Q: What does GLLB-SC give for beta-beryllium oxide (-1% [100] uniaxial strain)?
A: The effective mass of electrons is 0.59 mₑ.

Q: What does PBEsol+D3(BJ) give for orthorhombic C4H6O2 [Fdd2, #43]?
A: The effective mass of electrons is 1.61 mₑ.

Task: estimate the MGGAC result for C54H58Sn2 [P-1] (remark: doubtful).
Answer: effective mass of electrons 1.27 mₑ

Task: estimate the PBEsol result for monoclinic Cs2CaCd2S4 [C2/m, #12].
Answer: effective mass of electrons 0.27 mₑ